When CsRe$_{3}$Se$_{4}$Br$_{2}$ (No. 14) is calculated with HSE, the computed energy gap is 2.13 eV. We ran HSE on RbLiCmO3 (Cmcm) and found that its computed energy gap is 0.69 eV. When SrCuScSe$_{3}$ (No. 62) is calculated with HSE, the computed energy gap is 1.46 eV. When Sc$_{4}$AuC$_{2}$P (No. 187) is calculated with HSE, the computed energy gap is 0.00 eV. We ran r²SCAN on TaWMo$_{2}$ (No. 225) and found that its computed energy gap is 0.00 eV. We ran r²SCAN on V$_{12}$GaGe$_{3}$ (No. 47) and found that its computed energy gap is 0.00 eV. We ran r²SCAN on Y$_{2}$MnNi$_{3}$As$_{4}$ (No. 115) and found that its computed energy gap is 0.00 eV. We ran HSE on CaYO2Cl (C2/m) and found that its computed energy gap is 5.51 eV. We ran HSE on CuTaF6 (I4/m) and found that its computed energy gap is 2.87 eV. We ran r2SCAN+rVV10 on K$_{8}$Bi$_{2}$Te (No. 71) and found that its computed energy gap is 0.66 eV. When Sc(SO$_{4}$)(OH) (No. 15) is calculated with HSE, the computed energy gap is 6.67 eV. We ran r²SCAN on Mn2RuSi (Pmm2) and found that its computed energy gap is 0.00 eV. We ran HSE on Zn$_{3}$InSb$_{3}$ (No. 148) and found that its computed energy gap is 0.00 eV. We ran HSE on HfNiC (No. 189) and found that its computed energy gap is 0.00 eV. When ordered RbYTe$_{0.5}$Se$_{1.5}$ (No. 156) is calculated with HSE, the computed energy gap is 1.99 eV. We ran HSE on Rb3CoRh2Se6 (C2/m) and found that its computed energy gap is 1.78 eV. When Cu$_{13}$MnGe$_{3}$S$_{16}$ (No. 218) is calculated with HSE, the computed energy gap is 0.00 eV. When Hg$_{9}$(AsO$_{4}$)$_{4}$ (No. 161) is calculated with r²SCAN, the computed energy gap is 2.30 eV. We ran HSE on CsTl2LaF6 (R3) and found that its computed energy gap is 5.47 eV. We ran HSE on TlMnF$_{6}$ (No. 2) and found that its computed energy gap is 3.25 eV. We ran HSE on ordered Ag$_{2}$Se$_{0.5}$S$_{0.5}$ (No. 99) and found that its computed energy gap is 1.23 eV. When U$_{2}$ZrS$_{5}$ (No. 62) is calculated with HSE, the computed energy gap is 0.10 eV. We ran GW (G0W0 from r2SCAN) on Ta$_{2}$Ru$_{3}$Sn$_{2}$ (No. 160) and found that its computed energy gap is 0.59 eV. When RbBrCl$_{4}$ (No. 2) is calculated with HSE, the computed energy gap is 3.06 eV. When RbTl$_{2}$VSe$_{4}$ (No. 121) is calculated with r2SCAN+rVV10, the computed energy gap is 1.74 eV. We ran HSE on ordered Rb$_{0.2}$K$_{0.8}$Br (No. 71) and found that its computed energy gap is 5.63 eV. When C$_{5}$H$_{8}$ClN$_{5}$O$_{6}$ (No. 2) is calculated with HSE, the computed energy gap is 3.65 eV. When CrMoN$_{2}$ (No. 194) is calculated with r²SCAN, the computed energy gap is 0.00 eV. We ran HSE on C$_{8}$H$_{18}$Si$_{2}$ (No. 14) and found that its computed energy gap is 6.28 eV. When GaAl$_{2}$VO$_{6}$ (No. 146) is calculated with HSE, the computed energy gap is 3.33 eV. We ran HSE on Cr$_{3}$Sn$_{2}$Se$_{6}$ (No. 12) and found that its computed energy gap is 0.00 eV. We ran HSE on C$_{5}$H$_{7}$I$_{3}$N$_{2}$ (No. 2) and found that its computed energy gap is 2.34 eV.